Simulation summary

1. amorphous In-Ga-Zn-O (In:Ga:Zn = 1:4:1), O atom (bonded to 1 In and 2 Ga at 1.83 to 2.16 Å), quenched structure 7, no defects: r²SCAN (remark: such values missed their lab check; a learned potential made the glass) ¹⁷O QCC (C_Q) 4.73 MHz, η (EFG) 0.26
2. α-cristobalite SiO2(101) surface with 4.9 single silanol groups per nm², C atom (in a molecule with no bond to the surface; bonded to H, 2 C and Hf; one of 10 alike) of intact adsorbed HfCp2Cl2, adsorbate coverage of 0.61 per nm²: HSE06 ΔSCF on r2SCAN+rVV10 geometries (remark: its lab check passed, but had no case like this) C 1s binding energy (referenced to the vacuum level of the adsorbate-free surface, calibrated to one measured line) 290.58 eV